## trigonal GeSi6C in P3m1, #156, constrained to the SnSi6C lattice
GFN1-xTB (tight binding) results
remark: without LO-TO splitting
ω_max(Γ): 487 cm-1